Formula & Space group & System & Method & Result \\
\hline
Au3Cu2 & I4/mmm & Li substituting for Cu, 1 in 10 & r²SCAN & lattice constant a 2.826 Å; lattice constant c 18.99 Å; mean distance from the doped site to its 12 nearest neighbours 2.747 Å; change in volume per atom 0.039 % \\
As₃La₄Se & P2/c & - & r²SCAN & lattice constant a 7.565 Å; lattice constant b 8.736 Å; lattice constant c 7.563 Å \\
ordered Cd₀.₅Zn₀.₅O & Cm & Sn_Cd (site 4 of 4), 1/8 substitution & GGA-PBEsol & lattice constant a 22.81 Å; lattice constant b 3.375 Å; lattice constant c 5.963 Å; mean distance from the doped site to its 4 nearest neighbours 2.119 Å; change in volume per atom 0.709 % \\
AgAuSc & I4mm & - & r²SCAN & lattice constant a 3.538 Å; lattice constant c 8.815 Å; density 10.53 g/cm³; mean distance to the nearest neighbour 2.871 Å; shortest distance between two atoms 2.860 Å \\
Cu₂O₂ScSe₂Y & P4mm & Ca_Y, 1/4 substitution & r²SCAN & lattice constant a 3.794 Å; lattice constant c 8.790 Å; mean distance from the doped site to its 4 nearest neighbours 2.305 Å; change in volume per atom 1.476 % \\
CMgO₃ & P321 & - & r²SCAN & lattice constant a 4.619 Å; lattice constant c 7.643 Å \\
CSc₆Si₂ & Fm3̄m & W_Sc, 1/24 substitution & r²SCAN & lattice constant a 8.719 Å; mean distance from the doped site to its nearest neighbour 2.212 Å; change in volume per atom -1.443 % \\
Zr2InN & P63/mmc & Bi substituting for In, 1 in 8 & r²SCAN & lattice constant a 3.292 Å; lattice constant c 14.92 Å; mean distance from the doped site to its 12 nearest neighbours 3.208 Å; change in volume per atom 0.199 % \\
Ni₂P₂Sc & P3̄m1 & Zr_Sc, 1/6 substitution & r²SCAN & lattice constant a 3.697 Å; lattice constant c 6.048 Å; mean distance from the doped site to its 6 nearest neighbours 2.670 Å; change in volume per atom -0.094 % \\
Br₅InNa₄ & - & (100)-oriented film, film thickness ~14 Å, {310}-oriented with respect to the parent cubic axes & GGA-PBEsol & lattice constant a 6.119 Å; lattice constant b 9.580 Å; mean distance to the nearest neighbour 2.910 Å; height between the outermost atoms 13.11 Å \\
UPd2Si2 & Fmmm & Pt substituting for Pd, 1 in 12 & GGA-PBEsol & lattice constant a 5.654 Å; lattice constant b 5.663 Å; lattice constant c 10.24 Å; mean distance from the doped site to its 4 nearest neighbours 2.462 Å; change in volume per atom 0.042 % \\
BiSbTe3 & Pmn21 & Zr substituting for Bi (6-fold site), 1 in 8 & r2SCAN+D3(BJ) & lattice constant a 4.333 Å; lattice constant b 12.74 Å; lattice constant c 12.15 Å; mean distance from the doped site to its 6 nearest neighbours 3.005 Å; change in volume per atom -2.187 % \\
AsCaPt & P6̄m2 & - & r²SCAN & lattice constant a 4.226 Å; lattice constant c 4.148 Å; density 8.026 g/cm³; mean distance to the nearest neighbour 2.694 Å; shortest distance between two atoms 2.440 Å \\
La₂O₆SnSr & P2₁/c & Nb_Sn, 1/4 substitution & r²SCAN & lattice constant a 9.173 Å; lattice constant b 5.651 Å; lattice constant c 6.043 Å; mean distance from the doped site to its 6 nearest neighbours 2.099 Å; change in volume per atom -0.070 % \\
AgGaZn₂ & P4/mmm & - & r²SCAN & lattice constant a 3.439 Å; lattice constant c 5.341 Å \\
HfMgNi₄ & F4̄3m & - & r²SCAN & lattice constant a 6.777 Å \\
Cd₂HgTe₄Zn & Amm2 & Bi_Te (next to 2 Cd and 2 Hg), 1/16 substitution & r²SCAN & lattice constant a 4.496 Å; lattice constant b 9.175 Å; lattice constant c 13.05 Å; mean distance from the doped site to its 4 nearest neighbours 2.828 Å; change in volume per atom 0.208 % \\
BO₅PSr & P3₁ & Si_P, 1/9 substitution & r²SCAN & lattice constant a 6.878 Å; lattice constant c 6.803 Å; mean distance from the doped site to its 4 nearest neighbours 1.624 Å; change in volume per atom 0.408 % \\
HfMoN₃Zr & P6₃mc & O_N (next to 3 Hf and 3 Mo), 1/24 substitution & r²SCAN & lattice constant a 3.071 Å; lattice constant c 16.54 Å; mean distance from the doped site to its 6 nearest neighbours 2.376 Å; change in volume per atom 0.824 % \\
InSbTe₂ & P2₁/m & - & rVV10 & lattice constant a 4.550 Å; lattice constant b 4.571 Å; lattice constant c 13.02 Å; density 6.115 g/cm³; mean distance to the nearest neighbour 3.048 Å; β of the conventional cell 99.45 ° \\
Ge₂S₃Sb & P1̄ & Te_Sb, 1/6 substitution & r2SCAN+rVV10 & lattice constant a 3.561 Å; lattice constant b 7.506 Å; lattice constant c 10.57 Å; mean distance from the doped site to its 2 nearest neighbours 2.505 Å; change in volume per atom 0.117 % \\
V3Ru & Cmcm & - & r²SCAN & lattice constant a 5.965 Å; lattice constant b 8.386 Å; lattice constant c 4.207 Å \\
NbOSc₃ & R3̄m & Ta_Nb, 1/7 substitution & r²SCAN & lattice constant a 6.259 Å; lattice constant c 7.661 Å; mean distance from the doped site to its 12 nearest neighbours 3.117 Å; change in volume per atom -0.057 % \\
BPt₂Y & P3₂12 & Al_Pt, 1/18 substitution & r²SCAN & lattice constant a 5.330 Å; lattice constant c 7.978 Å; mean distance from the doped site to its 2 nearest neighbours 2.229 Å; change in volume per atom 0.462 % \\
Co₇Ga₃ & C2/m & - & GGA-PBEsol & lattice constant a 11.63 Å; lattice constant b 4.030 Å; lattice constant c 4.881 Å; density 9.294 g/cm³; mean distance to the nearest neighbour 2.387 Å; β of the conventional cell 103.9 ° \\
BaCaGe & Pnma & Na_Ca, 1/8 substitution & r²SCAN & lattice constant a 8.567 Å; lattice constant b 5.009 Å; lattice constant c 9.296 Å; mean distance from the doped site to its 4 nearest neighbours 3.207 Å; change in volume per atom -0.270 % \\
ordered PtSe₁.₇₅Te₀.₂₅ & P3m1 & - & r2SCAN+D3(BJ) & lattice constant a 3.774 Å; lattice constant c 20.75 Å \\
trigonal Na3InCl6 & P-31c & Te substituting for Cl, 1 in 24 & HSE06 & lattice constant a 6.999 Å; lattice constant c 12.68 Å; mean distance from the doped site to its 4 nearest neighbours 3.121 Å; change in volume per atom 2.179 % \\
CaGa₄O₇ & C2/c & - & HSE06 & lattice constant a 13.14 Å; lattice constant b 9.140 Å; lattice constant c 5.624 Å; β of the conventional cell 104.7 ° \\
AsGa₃NP & P3m1 & - & r²SCAN & lattice constant a 3.702 Å; lattice constant c 18.10 Å \\
W3Mo3Cr2N8 & P3m1 & - & r²SCAN & lattice constant a 2.817 Å; lattice constant c 22.31 Å \\
InPd₃ & Pmmn & - & r²SCAN & lattice constant a 4.613 Å; lattice constant b 5.806 Å; lattice constant c 4.777 Å; density 11.27 g/cm³; mean distance to the nearest neighbour 2.784 Å; shortest distance between two atoms 2.782 Å \\